{"compound": "Sr2Pd3ZnGe4", "space_group": "P-4m2", "system": "under uniaxial strain of +1% in the [001] direction", "method": "WC", "density of states within about 0.2 eV of the Fermi energy [states/eV per atom]": 0.458}
{"compound": "Ti2TaAl", "space_group": "P4/mmm", "method": "WC", "density of states within about 0.2 eV of the Fermi energy [states/eV per atom]": 1.035, "⟨vF⟩ [10⁵ m/s]": 3.377}
{"compound": "AlTi4W5", "space_group": "P4/mmm", "method": "DFT (PBEsol)", "density of states within about 0.2 eV of the Fermi energy [states/eV per atom]": 1.138, "elastic modulus C12 [GPa]": 169.3, "elastic modulus C44 [GPa]": 48.09}
{"compound": "ZrPt4Au4", "space_group": "I4/mmm", "method": "TASK", "density of states within about 0.2 eV of the Fermi energy [states/eV per atom]": 0.220}
{"compound": "Hf8Pt", "space_group": "I4/mmm", "method": "DFT (PBEsol)", "density of states within about 0.2 eV of the Fermi energy [states/eV per atom]": 1.361}
{"compound": "AgCu3Bi3", "space_group": "I4mm", "method": "AM05", "density of states within about 0.2 eV of the Fermi energy [states/eV per atom]": 0.412}
{"compound": "ZnTa4In5", "space_group": "P4/mmm", "method": "DFT-LDA", "density of states within about 0.2 eV of the Fermi energy [states/eV per atom]": 0.561}
{"compound": "La2PdMgSb2O2", "space_group": "P-4m2", "method": "DFT (PBEsol)", "density of states within about 0.2 eV of the Fermi energy [states/eV per atom]": 0.328}
{"compound": "LaY4", "space_group": "Cmmm", "method": "r2SCAN+D3(BJ)-ATM", "density of states within about 0.2 eV of the Fermi energy [states/eV per atom]": 1.533, "E − E(R-3m) [meV atom⁻¹]": -9.46}
{"compound": "L12 TiPd3", "space_group": "Pm-3m", "system": "-2.4% uniaxial strain along [111]", "method": "rSCAN", "density of states within about 0.2 eV of the Fermi energy [states/eV per atom]": 0.509, "⟨vF⟩ [10⁵ m/s]": 2.309, "E_strain [meV atom⁻¹]": 8.635, "applied uniaxial stress (σ > 0 for tension) [GPa]": -7.557}
{"compound": "Zr5Mo2", "space_group": "I4/mmm", "system": "at the lattice parameters of Nb5Mo2", "method": "r2SCAN+rVV10", "density of states within about 0.2 eV of the Fermi energy [states/eV per atom]": 1.273}
{"compound": "LuScMn4C4", "space_group": "F222", "system": "+3.6% (001) biaxial strain", "method": "DFT-LDA", "density of states within about 0.2 eV of the Fermi energy [states/eV per atom]": 0.845}
{"compound": "CaPdPtGe2", "space_group": "I-4m2", "method": "HSE12", "density of states within about 0.2 eV of the Fermi energy [states/eV per atom]": 0.377}
{"compound": "Ti2PSn", "space_group": "P63/mmc", "method": "DFT-LDA", "density of states within about 0.2 eV of the Fermi energy [states/eV per atom]": 0.777, "arithmetic mean of the Voigt and Reuss shear moduli [GPa]": 56.39, "Young's modulus (Voigt–Reuss–Hill average) [GPa]": 146.9, "elastic modulus C11 [GPa]": 164.5, "elastic modulus C12 [GPa]": 98.95, "elastic modulus C13 [GPa]": 100.2}
{"compound": "Ti2GaC MAX phase", "space_group": "P63/mmc", "system": "-1.5% biaxial strain in the (11-20) plane", "method": "DFT (PBEsol)", "density of states within about 0.2 eV of the Fermi energy [states/eV per atom]": 0.335, "E_strain [meV atom⁻¹]": 7.751, "mean in-plane stress σ∥ (positive = tensile) [GPa]": -5.468}
{"compound": "YNiIn", "space_group": "P-62m", "system": "+2% (10-10) biaxial strain", "method": "OFR2", "density of states within about 0.2 eV of the Fermi energy [states/eV per atom]": 0.807}